We ran HSE on Cs6Ag3Ta2SbTe12 (Fddd, No. 70) and found that its computed E_g (with SOC) is 0.65 eV.

We ran HSEsol on Mg26SnSe27 (Fm-3m) and found that its computed E_g (with SOC) is 2.16 eV, its mass density is 4.37 g/cm^3 and its decomposition energy ΔE_d (compound minus competing phases) is 10 meV per atom.

When Pb18PtZr5Ti12O54 (Pm, No. 6) is calculated with HSE, the computed E_g (with SOC) is 3.31 eV.

We ran HSE on In7Ga16SbN24 (Pm, No. 6) and found that its computed E_g (with SOC) is 0.83 eV, its mass density is 6.48 g/cm^3 and its decomposition energy ΔE_d (compound minus competing phases) is 110 meV per atom.

We ran r2SCANh on La16AuIn15O48 (P-1) and found that its computed E_g (with SOC) is 2.41 eV, its mass density is 7.28 g/cm^3 and its decomposition energy ΔE_d (compound minus competing phases) is 22 meV per atom.

When Al15BiSb8As8 (C2) is calculated with HSEsol, the computed E_g (with SOC) is 0.40 eV, the mass density is 4.37 g/cm^3 and the decomposition energy ΔE_d (compound minus competing phases) is 67 meV per atom.

We ran HSE on SrSn3Nb8O24 (P1, No. 1) and found that its computed E_g (with SOC) is 2.65 eV.

When Cu4Hf7S16 (R-3m, No. 166) is calculated with HSE, the computed E_g (with SOC) is 0.92 eV.

When Ag16Hg7PdGe8S32 (P1, No. 1) is calculated with r2SCANh, the computed E_g (with SOC) is 1.00 eV, the mass density is 5.50 g/cm^3 and the decomposition energy ΔE_d (compound minus competing phases) is 18 meV per atom.

We ran HSE on Li6Mg6In6Te17Se (P1, No. 1) and found that its computed E_g (with SOC) is 2.20 eV.

When In11Ga12Ge2P23 (P3m1, No. 156) is calculated with HSE, the computed E_g (with SOC) is 1.16 eV, the mass density is 4.47 g/cm^3 and the decomposition energy ΔE_d (compound minus competing phases) is 56 meV per atom.

We ran r2SCANh on Ge24PN31 (R3m, No. 160) and found that its computed E_g (with SOC) is 2.31 eV, its mass density is 6.52 g/cm^3 and its decomposition energy ΔE_d (compound minus competing phases) is 192 meV per atom.

We ran HSE on Nb3VO6(SO4)4 (P2, No. 3) and found that its computed E_g (with SOC) is 2.73 eV.

When Zn23Be8PdTe32 (C2) is calculated with HSEsol, the computed E_g (with SOC) is 0.50 eV, the mass density is 5.70 g/cm^3 and the decomposition energy ΔE_d (compound minus competing phases) is 34 meV per atom.

We ran HSE on Ba7CuAl17Se32 (P1, No. 1) and found that its computed E_g (with SOC) is 2.75 eV.

We ran r2SCANh on Sr32Ge8N31Cl (P1) and found that its computed E_g (with SOC) is 1.24 eV, its mass density is 4.87 g/cm^3 and its decomposition energy ΔE_d (compound minus competing phases) is 71 meV per atom.

When AgAu7(SeO3)8 (P-1, No. 2) is calculated with HSE, the computed E_g (with SOC) is 0.85 eV.

When Li17Zr9N17 (R3m, No. 160) is calculated with HSE, the computed E_g (with SOC) is 1.52 eV.

When Ag16Hg8PdGe8S31 (P1, No. 1) is calculated with r2SCANh, the computed E_g (with SOC) is 1.81 eV, the mass density is 5.68 g/cm^3 and the decomposition energy ΔE_d (compound minus competing phases) is 22 meV per atom.

When Na2Th8(CN2)5N8 (R-3m, No. 166) is calculated with HSE, the computed E_g (with SOC) is 2.80 eV.

When Ca3Sn(CN2)4 (R3m, No. 160) is calculated with HSE, the computed E_g (with SOC) is 3.22 eV.

We ran HSE on TlLa15BiIn15O48 (P1, No. 1) and found that its computed E_g (with SOC) is 2.03 eV, its mass density is 7.34 g/cm^3 and its decomposition energy ΔE_d (compound minus competing phases) is 22 meV per atom.

We ran HSE on ordered Mg0.75Zn0.25In0.25Ga1.75Te4 (P-4, No. 81) and found that its computed E_g (with SOC) is 1.65 eV.

When AgAu6Sc7O14 (R-3) is calculated with HSE, the computed E_g (with SOC) is 2.90 eV.